r2SCAN run on Ti2CN [I41/amd, No. 141], Ir in an interstitial position (Ir(i)), chemically ordered alloy finished: Bader charge on Ir = -0.10 e, magnetic moment on the Ir atom = 0 μ_B, Ω_rel = 27.0 Å^3, closest Ir-N contact = 1.94 Å, closest Ir-C contact = 1.94 Å, closest Ir-Ti contact = 2.11 Å
r2SCAN run on Ir atom dissolved interstitially in amorphous Ta2O5, charge state 0, averaged over cells (remark: a learned potential made the glass) finished: atoms-in-molecules charge of Ir at the migration TS = 0.29 e, transition-state total magnetic moment for migration = 1 μ_B, nearest-neighbour distance of Ir at the migration saddle point = 1.95 Å, deformation energy of the glass at the diffusion transition state = 2.20 eV
r2SCAN run on Ir atom dissolved interstitially in amorphous TiSi2O6, charge state q = +2, lowest-energy site per supercell, averaged over supercells (remark: a learned potential made the glass) finished: Bader charge of Ir = 1.04 e, M_tot = 1 μ_B